DFT results

[harmonic transition-state theory on rev-vdW-DF2] SiH₂SiH₂* dissociation to 2 SiH₂* on the Si termination of NbSi₂(101̄2) (remark: this method missed its lab check on barriers): log10 of the backward rate constant in s⁻¹ (300 °C, per site at unit coverages) = 8.8
[harmonic transition-state theory on RPBE//rev-vdW-DF2] reaction MoOCl₄* + SiH₃* → MoOCl₃* + SiH₃Cl* on the Si-terminated Mo₅Si₃(110) surface (remark: a bond is so stretched that an adsorbate may be little more than its pieces; further bonds break past the saddle): log10 of the backward rate constant in s⁻¹ (300 °C, per site at unit coverages) = -6.4
[harmonic transition-state theory on RPBE//rev-vdW-DF2] H atom transfer from adsorbed CH₃C(CH₂)CH₂ to the Al-terminated Al₃Ta(110) surface, leaving CH₃C(CH)CH₂* (remark: a lower minimum than the products' lies just after the saddle): log10 of the backward rate constant in s⁻¹ (300 °C, per site at unit coverages) = 11.7
[harmonic transition-state theory on r2SCAN+rVV10//rev-vdW-DF2] Mo(NH₃)F* dissociation to Mo(NH₃)* and F* on the Mo/N termination of β-Mo₂N(001) (remark: the same calculation in rev-vdW-DF2 missed its lab check on barriers; a lower minimum than the products' lies just after the saddle): log10 of the backward rate constant in s⁻¹ (300 °C, per site at unit coverages) = 8.9
[harmonic transition-state theory on optB88-vdW//rev-vdW-DF2] reaction Ti(cyclo[CCHCHCHCH])* → Ti* + cyclo[CCHCHCHCH]* on Si-terminated C54-TiSi2(111) (remark: the same calculation in rev-vdW-DF2 missed its lab check on barriers; the surface itself rearranges): log10 of the backward rate constant in s⁻¹ (300 °C, per site at unit coverages) = 7.1
[harmonic transition-state theory on r2SCAN+rVV10//rev-vdW-DF2] the reaction SiHOH* → SiOH* + H* on Ru(10-11) (remark: the same calculation in rev-vdW-DF2 missed its lab check on barriers): log10 of the backward rate constant in s⁻¹ (300 °C, per site at unit coverages) = 4.6
[harmonic transition-state theory on rev-vdW-DF2] AlH(CH₃)₂(ads) + TiI₄(ads) → AlH(CH₃)₂I(ads) + TiI₃(ads) on Al-terminated γ-TiAl(110) (remark: this method missed its lab check on barriers; an adsorbate has partly split; close to its periodic image, so may depend on the cell's size; only an estimate, as no saddle converged): log10 of the backward rate constant in s⁻¹ (300 °C, per site at unit coverages) = 1.0
[harmonic transition-state theory on RPBE//rev-vdW-DF2] surface reaction BH₃_ads → BH₂_ads + H_ads on Mo(110) with 8.0 × 10¹⁴ cm⁻² of preadsorbed O, surface cell area 1.12 nm²: log10 of the backward rate constant in s⁻¹ (300 °C, per site at unit coverages) = 9.8
[harmonic transition-state theory on rev-vdW-DF2] COH(a) → OH(a) + C(a) on a tetragonal MoSi₂(112) slab terminated by Si (remark: this method missed its lab check on barriers; the surface itself rearranges): log10 of the backward rate constant in s⁻¹ (300 °C, per site at unit coverages) = -5.1
[harmonic transition-state theory on RPBE//rev-vdW-DF2] the reaction CO* → C* + O* on Al-terminated θ-CuAl2(001) precovered with 10.9 O per nm², 1.46 nm² cell (remark: the surface itself rearranges; the layer rearranges into a higher form than its reference, and a lower one may exist; the layer has a lower arrangement that the search missed; the saddle has no imaginary mode on a rigid slab; may include a further rebuilding of the surface; the saddle is mainly another motion than the bond's breaking): log10 of the backward rate constant in s⁻¹ (300 °C, per site at unit coverages) = -14.3
[harmonic transition-state theory on r2SCAN+rVV10//rev-vdW-DF2] AlCl₄* → AlCl₃* + Cl* on Al/Co-terminated CoAl(110) (remark: the same calculation in rev-vdW-DF2 missed its lab check on barriers; the barrier may be too low, as DFT didn't follow the whole path; the slab's lower magnetic state isn't used): log10 of the backward rate constant in s⁻¹ (300 °C, per site at unit coverages) = 11.3
[harmonic transition-state theory on optB88-vdW//rev-vdW-DF2] reaction CO* → C* + O* on Si-terminated CoSi2(111) precovered with 16.1 Si per nm², surface cell area 1.12 nm² (remark: the same calculation in rev-vdW-DF2 missed its lab check on clean surfaces' barriers; the surface itself rearranges): log10 of the backward rate constant in s⁻¹ (300 °C, per site at unit coverages) = -1.8
[harmonic transition-state theory on optB88-vdW//rev-vdW-DF2] reaction Al(hfac)(CH3)2* → Al(hfac)(CH3)* + CH3* on Rh(111), hfac: hexafluoroacetylacetonate (remark: the same calculation in rev-vdW-DF2 missed its lab check on barriers; the barrier may be far too high, as the path may not begin at the reactant's lowest pose; the path may not begin at the reactant's pose): log10 of the backward rate constant in s⁻¹ (300 °C, per site at unit coverages) = 6.0, log10 of the reaction probability per collision from the gas (300 °C) = 0.0
[harmonic transition-state theory on RPBE//rev-vdW-DF2] splitting of surface-bound SiI₂N(C(CH₃)(NCH₃))(CH₃) into surface-bound SiIN(C(CH₃)(NCH₃))(CH₃) and one iodine adatom on the Ni-terminated (100) face of δ-phase Ni₂Si (unit cell with b < a < c) (remark: an adsorbate has partly split): log10 of the backward rate constant in s⁻¹ (300 °C, per site at unit coverages) = 2.3
[harmonic transition-state theory on RPBE//rev-vdW-DF2] reaction Al(dmap)I2* → Al(dmap)I* + I* on Al/Ni-terminated NiAl(110), dmap: 1-dimethylamino-2-propoxide (remark: the barrier may be far too high, as the path may not begin at the reactant's lowest pose; the path may not begin at the reactant's pose; no saddle was found on the path): log10 of the backward rate constant in s⁻¹ (300 °C, per site at unit coverages) = 4.3, log10 of the reaction probability per collision from the gas (300 °C) = -9.1
[harmonic transition-state theory on RPBE//rev-vdW-DF2] Al(Me-amd)I* → Al(Me-amd)* + I* on the Al/Rh-terminated RhAl(110) surface, Me-amd: N,N'-dimethylacetamidinate: log10 of the backward rate constant in s⁻¹ (300 °C, per site at unit coverages) = 8.5
[harmonic transition-state theory on rev-vdW-DF2] the reaction Al(C2H5)3* + TiF4* → Al(C2H5)3F* + TiF3* on Al-terminated Al3Ti(110) (remark: this method missed its lab check on barriers; only an estimate, as no saddle converged; a reactant or product has no intact minimum): log10 of the backward rate constant in s⁻¹ (300 °C, per site at unit coverages) = 7.0
[harmonic transition-state theory on RPBE//rev-vdW-DF2] WO₂Br₂* → WO₂Br* + Br* on W(110): log10 of the backward rate constant in s⁻¹ (300 °C, per site at unit coverages) = 6.7, log10 of the reaction probability per collision from the gas (300 °C) = 0.0
[harmonic transition-state theory on rev-vdW-DF2] reaction IrCp(CO)2* + O* → Ir(cyclo[CCHCHCHCH])(CO)2* + OH* on Ir(211) (remark: this method missed its lab check on barriers): log10 of the backward rate constant in s⁻¹ (300 °C, per site at unit coverages) = -9.3
[harmonic transition-state theory on rev-vdW-DF2] ScI₃* + AlI₂* → AlI₃* + ScI₂* step on the (111) surface of Al₃Sc with mixed Al/Sc termination (remark: this method missed its lab check on barriers; the barrier may be too low, as DFT didn't follow the whole path): log10 of the backward rate constant in s⁻¹ (300 °C, per site at unit coverages) = 13.1
[harmonic transition-state theory on rev-vdW-DF2] the reaction Ir(CH2CHCH2)2* + H* → Ir(CH2CHCH2)* + CH3CHCH2* on Al/Ir-terminated IrAl(110) (remark: this method missed its lab check on barriers; the path may not begin at the reactant's pose): log10 of the backward rate constant in s⁻¹ (300 °C, per site at unit coverages) = 5.3
[harmonic transition-state theory on RPBE//rev-vdW-DF2] dissociation of SiI₃OCH(CH₂N(CH₃)₂)(CH₃)* into SiI₂OCH(CH₂N(CH₃)₂)(CH₃)* and I* on Si-terminated NiSi₂(111): log10 of the backward rate constant in s⁻¹ (300 °C, per site at unit coverages) = 2.4, log10 of the reaction probability per collision from the gas (300 °C) = -13.8
[harmonic transition-state theory on r2SCAN+rVV10//rev-vdW-DF2] HBr_ads + O_ads -> OH_ads + Br_ads on Mo₃Si(110) (Si-terminated) (remark: the same calculation in rev-vdW-DF2 missed its lab check on barriers; no saddle was found on the path): log10 of the backward rate constant in s⁻¹ (300 °C, per site at unit coverages) = 3.8
[harmonic transition-state theory on optB88-vdW//rev-vdW-DF2] the reaction acac* + O* → CH3C(O)CHC(CH2)O* + OH* on Cu(111), acac: acetylacetonate (remark: the same calculation in rev-vdW-DF2 missed its lab check on barriers): log10 of the backward rate constant in s⁻¹ (300 °C, per site at unit coverages) = 8.8
[harmonic transition-state theory on rev-vdW-DF2] reaction NH₂* + O* → NH* + OH* on Ru/Si-terminated CsCl-type RuSi(110) (remark: this method missed its lab check on barriers): log10 of the backward rate constant in s⁻¹ (300 °C, per site at unit coverages) = 7.1
[harmonic transition-state theory on RPBE//rev-vdW-DF2] CN* → C* + N* on Ni/Si-terminated NiSi(111) (remark: the surface itself rearranges): log10 of the backward rate constant in s⁻¹ (300 °C, per site at unit coverages) = -0.2
[harmonic transition-state theory on optB88-vdW//rev-vdW-DF2] Cl loss from adsorbed cyclo[CH(SiCl₃)CHCHCHCH] to give adsorbed cyclo[CH(SiCl₂)CHCHCHCH] and adsorbed Cl on Sc/Si-terminated ScSi(010) (axes ordered c < a < b) (remark: the same calculation in rev-vdW-DF2 missed its lab check on barriers; the program warned about an electronic state): log10 of the backward rate constant in s⁻¹ (300 °C, per site at unit coverages) = -11.4
[harmonic transition-state theory on rev-vdW-DF2] the reaction SiClI* → SiCl* + I* on Si-terminated TaSi2(10-12) (remark: this method missed its lab check on barriers; the surface itself rearranges): log10 of the backward rate constant in s⁻¹ (300 °C, per site at unit coverages) = 4.5